DFT results

PBEsol predicts that Li2CaLa3Co3Cu3 (C2, No. 5) (remark: doubtful: the cell and its end members may not have kept one structure) has a formation energy referenced to the Amm2 phases of CaLaCoCu and LiLaCoCu of 8.353 meV per atom.